Simulation summary

rev-vdW-DF2 predicts that WCl5 adsorbate on tetragonal WSi2(112) (Si termination) precovered with N(CH3)2 at 3.2 nm⁻² (1.24 nm² cell) has a nearest surface Si distance from adsorbate W of 2.55 angstrom, a nearest surface Si distance from adsorbate Cl of 2.21 angstrom and a r_max(W–Cl), adsorbate-internal bonds of 2.68 angstrom. optB86b-vdW on r²SCAN geometries gives Fe migration by the vacancy mechanism in Ti2AlC in P63/mmc (on Al's site, paired with a vacancy of Al) (remark: the same calculation in r2SCAN missed its lab check; diffusion in real samples may be far faster) an equilibrium-vacancy diffusion activation energy with μ_Al set to bulk Al of 3.69 eV. r²SCAN+rVV10 gives polar orthorhombic (Pca21) Hf0.5Zr0.5O2 with N on 3.12% of the anion sites and compensating vacancies on 1.56% of the O sites ((111) film at 0% biaxial strain, one quasi-random Hf16Zr16O61N2 cell, uniform polarization reversal through the tetragonal structure) an anion switching displacement relative to the cations (mean) of 0.536 angstrom and an effective charge per anion over the polarization reversal path of -1.97 e. rev-vdW-DF2 predicts that RuCl4 on Zn-precovered Ru(0001) (15.7 Zn/nm²) (1.02 nm² cell) has a nearest surface Zn distance from adsorbate Ru of 2.53 angstrom, a nearest surface Zn distance from adsorbate Cl of 2.48 angstrom and an internal Ru-Cl bond length of the adsorbate of 2.40 angstrom. r²SCAN predicts that an In atom (bonded to 5 O; 2.90 Å from the defect) at interstitial H (charge +1; as a hydroxyl; nearest metals In at 2.4 Å, In at 2.6 Å, In at 2.7 Å, In at 2.9 Å and In at 3.0 Å) in amorphous In2O3 (remark: such values missed their lab check, which had only other elements; a learned potential made the glass; the sign means little, as η is near 1) has a C_Q (e²qQ/h) of ¹¹⁵In of -207 MHz and an EFG tensor asymmetry of 0.95. HSE predicts that Ti_Cd in zinc-blende CdTe (net spin 1 μB at charge +1 and 2 μB at charge 0) (remark: such values missed their lab check) has a structural relaxation energy of the q = +1 state from the atomic positions of the q = 0 state of 0.26 eV, a Huang-Rhys parameter for charge state +1, from the relaxed geometry of charge state 0 of 18, a 1D effective phonon energy ħΩ, charge +1, +1/0 CCD of 14 meV, a structural relaxation energy of the q = 0 state from the atomic positions of the q = +1 state of 0.26 eV, a Huang-Rhys parameter for charge state 0, from the relaxed geometry of charge state +1 of 18 and a 1D effective phonon energy ħΩ, charge 0, +1/0 CCD of 14 meV. HSE predicts that Mg_Si–Li_i in alpha-quartz SiO2 in P3221 (in its lowest form at each charge) (remark: the supercell may bias an open shell's anisotropy; not checked against measurements) has a formation energy sensitivity to equibiaxial tensile strain in the (001) plane for the defect with charge 0, ∂E_form/∂ε of -118 meV/%, a rate of change of the formation energy with uniaxial-stress tensile strain along [100], q = 0, lowest value over orientations of -83 meV/% and a highest slope of formation energy vs. tensile strain among defect orientations, uniaxial stress along [100], charge 0 of -9 meV/%. HSE predicts that Hf_Al–Mg_Al in w-AlN (in its lowest form at each charge) (remark: not checked against measurements) has an ε(0/-1) − E_VBM at ΔV/V = -1.5% (hydrostatic) of 5.381 eV, an ε(0/-1) − E_VBM at ΔV/V = +1.5% (hydrostatic) of 5.301 eV, an ε(0/-1) − E_VBM at -2% biaxial (001) strain of 5.511 eV, an ε(0/-1) − E_VBM at +2% biaxial (001) strain of 5.150 eV, an ε(0/-1) − E_VBM for the lowest-energy orientation under [100] uniaxial stress at -1% strain of 5.378 eV and an ε(0/-1) − E_VBM for the lowest-energy orientation under [100] uniaxial stress at +1% strain of 5.312 eV. HSE06 on r²SCAN geometries gives an added Ca atom in a-ZrO2 (charge +2, Fermi level at mid-gap, mean over cells' lowest sites) (remark: not checked against measurements; a learned potential made the glass) an E_sol (ref. free Ca atom) of -6.69 eV. DFT-LDA gives HfO2 (polar orthorhombic, Pca2_1) co-doped with Gd on 12.5% and Si on 6.25% of cation sites, with charge-compensating vacancies on 3.12% of the O sublattice (stress-free, one quasi-random Hf26Gd4Si2O62 cell, uniform polarization reversal with oxygen crossing the cation planes, through Pbcm) (remark: not checked against measurements; the polar phase is strongly distorted) a polarisation switching barrier of 173.3 meV per formula unit, a ΔE between final and initial polarization states, E_final − E_initial, with dopants kept on their original sites of 30.7 meV per formula unit and a ferroelectric polarization Ps along c, half of the total reversal 2P_s of 74.3 μC cm⁻². LAK on r²SCAN geometries predicts that a Zn atom (bonded to 4 O at 1.92 to 2.07 Å) (the higher in coupling of 2 such) in amorphous gallium zinc oxide with an atomic Ga:Zn ratio of 1:5 (defect-free, quenched sample 5) (remark: such values missed their lab check; a learned potential made the glass) has an electric quadrupole interaction constant C_Q(⁶⁷Zn) of 32.6 MHz. HSE predicts that V_Ga near the Al2SiO5/GaN(0001) interface (6.1 Å into the GaN from interface 1, the Ga face, (0001), of GaN against Al2SiO5, at a site bonded to 4 N) (remark: one site in one model; a metastable level; a broken-symmetry spin state; this method missed its lab check) has an Et − Ev (+1/0), GaN of 0.76 eV, a distance below the GaN CBM of the Fermi level at which charge states +1 and 0 have equal formation energy of 2.45 eV, an E(+1/0) − EV, with EV of amorphous Al2SiO5 of 1.55 eV and a separation between the amorphous Al2SiO5 conduction-band edge and the +1/0 trap level, EC − Et of 4.17 eV.